First-principles data

gas-phase dissociative electron attachment e⁻ + MoCpCl(CO)3 → MoCp(CO)3 + Cl⁻; PBE0-D3(BJ)//ωB97X-D3(BJ) (remark: not checked against measurements); thermochemical threshold energy at 0 K -0.44 eV
the gas-phase dissociative ionization e⁻ + Ta(NH2)5 → Ta(NH2)4 + NH2⁺ + 2 e⁻; ωB97M-V//ωB97X-D3(BJ) (remark: not checked against measurements); thermochemical threshold energy at 0 K 14.65 eV
gas-phase dissociative electron attachment e⁻ + SiH2(NEt2)2 → SiH(NEt2)2⁻ + H; ωB97M-V//ωB97X-D3(BJ) (remark: not checked against measurements); thermochemical threshold energy at 0 K 2.80 eV
gas-phase dissociative electron attachment e⁻ + GaMe2(SiMe3) → GaMe2 + SiMe3⁻; PBE0-D3(BJ)//ωB97X-D3(BJ) (remark: not checked against measurements); thermochemical threshold energy at 0 K 2.13 eV
gas-phase dissociative electron attachment e⁻ + c-C6H12 → C6H11⁻ (SMILES [CH]1CCCCC1) + H, parent molecule: cyclohexane; B2GP-PLYP-D3(BJ)//ωB97X-D3(BJ) (remark: not checked against measurements); thermochemical threshold energy at 0 K 4.17 eV
fragmentation of an isolated C2F5Br molecule into CF2Br⁻ and CF3 upon electron attachment, parent molecule: bromopentafluoroethane; ωB97M-V//ωB97X-D3(BJ) (remark: not checked against measurements); thermochemical threshold energy at 0 K 1.67 eV
fragmentation of an isolated Pt(PF3)4 molecule into Pt(PF3)3⁻ and PF3 upon electron attachment; PBE0-D3(BJ)//ωB97X-D3(BJ) (remark: not checked against measurements); thermochemical threshold energy at 0 K -0.39 eV
the gas-phase ion-pair formation e⁻ + AcOtBu → (CH3)3COC(O)CH2⁺ (rearranged) + H⁻ + e⁻, parent molecule: tert-butyl acetate; B2GP-PLYP-D3(BJ)//ωB97X-D3(BJ) (remark: not checked against measurements); thermochemical threshold energy at 0 K 11.49 eV
gas-phase negative ion formation via e⁻ + TeI2 → TeI⁻ + I; ωB97M-V//ωB97X-D3(BJ) (remark: not checked against measurements); thermochemical threshold energy at 0 K -0.97 eV
gas-phase dissociative ionization e⁻ + Ti(NH2)(NMe2)2 → Ti(NH2)(NMe2)⁺ + NMe2 + 2 e⁻; B2GP-PLYP-D3(BJ)//ωB97X-D3(BJ) (remark: not checked against measurements); thermochemical threshold energy at 0 K 9.62 eV
gas-phase ion-pair formation e⁻ + TiCl(OMe)2 → TiCl(OMe)⁺ + OCH3⁻ + e⁻; PBE0-D3(BJ)//ωB97X-D3(BJ) (remark: not checked against measurements); thermochemical threshold energy at 0 K 10.19 eV
gas-phase negative ion formation via e⁻ + SnCl(OH)3 → Sn(OH)3⁻ + Cl; B2GP-PLYP-D3(BJ)//ωB97X-D3(BJ) (remark: not checked against measurements); thermochemical threshold energy at 0 K 0.66 eV